Computed values

rev-vdW-DF2 run on clean MgO(100) surface, ordered monolayer of C6H6O (R-OH → RO* + H*, R = phenyl, H* on a surface anion), grafting density 3.25 molecules/nm², 2 per simulation cell (remark: protons moved, so the layer isn't quite the equation's product) finished: mean number of bonds to the surface = 1 per molecule, mean bond length from the molecule's O to the surface's Mg = 2.17 Å
ωB97M-V/SMD//B3LYP-D4 run on the aqueous cleavage of the Si-Ge bond of SiH2(OH)-GeH3 (a cluster model of SiGe) by F⁻, 3 further explicit waters, etchant at 1 mol/L, associative path (remark: this method missed its lab check; the change with temperature is unreliable; rough, as its top isn't a saddle; ωB97M-V's barriers for Ge and SiGe are far above those from measured etch rates) finished: Gibbs energy barrier at 80 °C (largest rise from the reactants or any minimum reached first) = 42.2 kJ/mol, log10 of the Eyring rate per bond in s⁻¹ (80 °C, 1 mol/L of etchant) = 6.6
r²SCAN run on Mo3Si (space group Pm-3n), P trapped at a vacancy of Si (remark: not checked against measurements) finished: log10 of the vacancies per host atom needed to trap half of the P (100 °C) = -115.6, log10 of the vacancies per host atom needed to trap half of the P (400 °C) = -64.0, log10 of the vacancies per host atom needed to trap half of the P (800 °C) = -40.0
rev-vdW-DF2 run on Ni(iPr-amd)2 adsorbed on Ni/Si-terminated NiSi(111) precovered with 0.6 iPr-amd per nm², 1.54 nm² cell, iPr-amd: N,N'-diisopropylacetamidinate (remark: this method missed its lab check on clean surfaces; the surface itself rearranges) finished: adsorption energy (negative if bound) = -2.50 eV
transition-state theory on RPBE//r2SCAN+rVV10 run on otherwise clean Si(001)-2×1, strained by −1.5% in its plane, reaction SiH2Cl* → SiHCl* + H* (decomposition of an adsorbed fragment; the group's H moves to a surface Si atom that is three or more bonds from its site, and its Si atom bonds to a surface Si atom that is two bonds from its site) at the two atoms of one dimer (Si-SiH2Cl and Si-Cl), 2.29 nm² cell (remark: r2SCAN+rVV10 missed its lab check on barriers; a bare dimer is flat rather than buckled in some state; a spin crossing wasn't calculated; the reference surface relaxed to a lower form) finished: log10 of the rate constant of crossing the barrier in s⁻¹ (400 °C) = 4.9, log10 of the rate constant of crossing the barrier in s⁻¹ (600 °C) = 6.7, log10 of the rate constant of crossing the barrier in s⁻¹ (800 °C) = 7.8, log10 of the rate constant of crossing the barrier in s⁻¹ (1000 °C) = 8.6
r2SCAN ΔSCF on r2SCAN+rVV10 geometries run on hydroxylated anatase TiO2(001) slab with 4.7 terminally bound OH per nm² of surface, C atom (in C7H11NTi; bonded to 3 H and N; one of 2 alike) of the adsorbed product of the step O-H* + O-Ti(C5H5)(NMe2)2* → (O)2Ti(C5H5)(NMe2)* + HNMe2 (earlier: TiCp(NMe2)3 binds at O-H and loses NMe2 as HNMe2), surface coverage 0.78 nm⁻² (remark: its lab check passed, but had no case like this; the real surface's full reconstruction is left out; the product may have lower forms) finished: core-level C 1s binding energy (from the vacuum level of the adsorbate-free surface, calibrated to one measured line) = 290.61 eV
rev-vdW-DF2 run on a-InGaZnO4 (6.9 OH/nm²), band of the Ga-O stretch of O bonded to Ga and Si (mixed with the symmetric Si-O stretch of O bonded to Ga and Si; the lower in wavenumber of 2 such; one mode per cell) at the reacting site after the step O-H* + O-SiMe2(NMe2)* → (O)2SiMe2* + HNMe2 (earlier: SiMe2(NMe2)2 binds at O-H and loses NMe2 as HNMe2), computational cell 1.2 nm² in area (remark: such values missed their lab check in r2SCAN+rVV10; one small patch, and a learned potential made the glass; the product may have lower forms) finished: harmonic wavenumber = 502 cm-1
r2SCAN molecular dynamics run on substrate-free single-layer h-BN, one impact of a neutral 15 eV Ar atom, normal impact, line of incidence missing the top B by 0.71 Å and the top N by 0.73 Å, substrate at 0 K, z measured downward from the highest host atom, z < 0 above (remark: one trajectory, not a mean) finished: kinetic energy of the projectile (at 1.3 fs) = 15.03 eV, kinetic energy of the projectile (at 8.9 fs) = 14.85 eV, kinetic energy of the projectile (at 16.6 fs) = 13.23 eV, kinetic energy of the projectile (at 26.4 fs) = 5.73 eV, kinetic energy of the projectile (at 28.2 fs) = 4.23 eV, kinetic energy of the projectile (at 65.7 fs) = 0.67 eV
PBEsol run on OH-terminated α-cristobalite SiO2(101) with 4.9 single Si-OH groups per nm², band of the Si-O stretch of OH bonded to Hf and Si (one mode per cell) at the reacting site before the step O-HfCl3* + MeOH → O-HfCl2(OMe)* + HCl (earlier: HfCl4 binds at O-H and loses Cl as HCl), computational cell 1.6 nm² in area (remark: such values missed their lab check in r2SCAN+rVV10; less sure, as it couples to atoms that were held) finished: harmonic wavenumber = 809 cm-1
TASK run on interstitial O near SiO2-covered polar faces of Al0.25Ga0.75N, 0.5 Å into the amorphous SiO2 from interface 2, the N face, (000-1), of Al0.25Ga0.75N against SiO2, bonded to 1 Ga + 1 Si at charge +2, bonded to 1 Ga + 1 Si at charge -2 (remark: one site in one model; includes a wider rearrangement of the stack; the defect moves or rebonds away from this site; not converged with the cell's size; the same calculation in HSE06 missed its lab check) finished: transition level above valence band of Al0.25Ga0.75N (+2/+1) = 0.45 eV
r2SCAN on r2SCAN+rVV10 geometries run on hydroxylated bixbyite In2O3(111), with 3.4 bridging OH per nm², surface In atom (bonded to 5 O, and to O of the adsorbate; 1.4 Å below the adsorbate-free surface's top heavy atom; one of 2 alike) beside reacted HCOOH (split into CHO2 (on In) and H (on O)), coverage 0.56 per nm² (remark: other products may be lower) finished: Bader charge of In (ground state) = 1.96 e, Bader charge of In (with the core hole, counting its charge) = 2.39 e
r2SCAN+rVV10 run on SnO2 (amorphous), reaction Sn-O + HBr → Sn-Br + H-O of one molecule with one Sn-O bond, one bond chosen as representative, 2.06 Å long, coordination 5 O at the attacked Sn and 3 Sn at the leaving O, angles to the bond at that O 119° and 131° (remark: a learned potential made the glass; other bonds change too; the molecule falls apart with no barrier) finished: zero-point correction to the reaction energy (from the free gas and the empty glass) = 0.18 eV
RPBE at r2SCAN's lattice run on 4H-carborundum, complex of the C vacancy and a substitutional P impurity at the C site, 4H, q = +1, Cs symmetry finished: mean distance from P to 3 Si neighbours (for the defect's P) = 2.174 Å
HSE06 run on MgZnSe2 (space group P-4m2), Au on Zn's site, an ordered alloy finished: emission width at 300 K (electron capture at charge 0) = 0.29 eV
HSE06-D3(BJ)//r2SCAN+rVV10 run on hydroxylated α-Al2O3(0001) with 15.3 bridging OH per nm², reaction O-Ta(NMe2)4* + H2O → O-Ta(NMe2)3(OH)* + HNMe2 (co-reactant's ligand exchange; following O-H* + Ta(NMe2)5 → O-Ta(NMe2)4* + HNMe2; the grafted Ta is bonded to one O of the surface), simulation box cross-sectional area: 1.37 nm2 (remark: not checked against measurements) finished: adsorption energy before reaction (negative if bound) = -0.62 eV, reaction energy (from the separated reactants to the separated products) = -0.82 eV, reaction energy (from the separated reactants to the adsorbed products, before desorption) = -1.16 eV, desorption energy of the gaseous product = 0.35 eV
HSE06 run on cubic Y2O3 (space group Ia-3), Cu on Y's site, charge +2, spin 1, on the Y site with 6 O at a mean 2.28 Å, about C1 symmetry, nucleus: Cu with 4 O at 1.85 to 1.90 Å, part of the defect, 3.05 Å from the atom with the most spin (remark: transition-metal guests' couplings missed their lab check; a lower, rearranged state exists) finished: principal ⁶³Cu hyperfine value (smallest in size) = 1.09 MHz, principal ⁶³Cu hyperfine value (middle in size) = -6.03 MHz, principal ⁶³Cu hyperfine value (largest in size) = -12.8 MHz, core-polarization part of the isotropic ⁶³Cu hyperfine coupling = -0.13 MHz
r²SCAN run on Ga-site vacancy close to the Al2SiO5/GaN(0001) interface, 6.1 Å into GaN from interface 1, Ga-face GaN (0001) / Al2SiO5, 4-fold N coordination (remark: one site in one model; the defect moves or rebonds away from this site; not converged with the cell's size; an unsure charge correction; the same calculation in HSE06 missed its lab check) finished: effective correlation energy U (charge +3) = 0.70 eV
HSE06 on r2SCAN+rVV10 geometries run on monoclinic (P21/c) Hf0.5Zr0.5O2 with Be on 3.12% of the cation sites and compensating vacancies on 1.56% of the O sites, clamped to the polar phase's (001) plane at +2% biaxial strain, in its own lowest orientation, one quasi-random Zr16Hf15BeO63 cell (remark: not checked against measurements) finished: energy relative to the polar Pca21 film = -93.4 meV per formula unit
r2SCAN molecular dynamics run on F/Mo(100) at a coverage of 7.6 atoms/nm², recoil ejection of MoF from the surface, collective kick of the MoF unit (shared ligands in) along the surface normal, outward, 8 Mo–Mo and 1 F–Mo bonds to the surface, Mo at −1.60 Å relative to the highest atom, 0.79 nm² cell, 0 K, one 7.767 eV trajectory finished: rise of the MoF (at 174.03 fs) = 3.52 Å, rise of the MoF (at 219.8 fs) = 4.00 Å
r²SCAN run on Al3Ni2 (space group P-3m1, No. 164), one S atom captured by the Al monovacancy, energetically preferred site on the Al sublattice (remark: not checked against measurements; the lowest interstitial has a host atom off its site, which may take a high barrier to reach; in the undisturbed crystal it would dissolve less, bind to vacancies more strongly and perhaps move faster; includes the vacancy's move to another kind of site) finished: log10 of the vacancies per host atom needed to trap half of the S (100 °C) = -40.7, log10 of the vacancies per host atom needed to trap half of the S (400 °C) = -22.8, log10 of the vacancies per host atom needed to trap half of the S (800 °C) = -14.5
binary-encounter-Bethe (BEB) theory on G0W0 levels//ωB97X-D3(BJ) run on gaseous GeCl2(OMe2), name: dichloro(dimethyl ether)germanium (remark: not checked against measurements) finished: total electron-impact ionization cross section at 10 eV = 0.0979 Å², total electron-impact ionization cross section at 12 eV = 0.840 Å², total electron-impact ionization cross section at 15 eV = 3.19 Å², total electron-impact ionization cross section at 20 eV = 7.39 Å², total electron-impact ionization cross section at 30 eV = 13.3 Å², total electron-impact ionization cross section at 50 eV = 17.8 Å²
RPBE//r2SCAN+rVV10 run on alpha-AlF3 (01-12) slab with one surplus AlF3 formula unit on the surface, reaction Al(tfac)2* + F* → AlF(tfac)2(g) (tfac = trifluoroacetylacetonate) at the added Al atom (originally bonded to 5 F), periodic surface cell, 1.92 nm² in area (remark: not checked against measurements) finished: desorption energy of the etch product = 0.56 eV
r²SCAN run on Re substituting for Zr in amorphous ZrB2, average over sites (remark: not checked against measurements; a learned potential made the glass; sites were chosen for an easy hop of the host's atom) finished: binding energy to a neighbouring Zr vacancy (positive if they attract) = 0.11 eV
HSE06 run on silicon carbodiimide nitride (Si2CN4) (space group Aea2, No. 41), P interstitial (remark: a lower state may be missing; a further charge may be stable; the carriers may be the host's own; a charge may not be stable; this method missed its lab check) finished: lowest stable charge = -3 e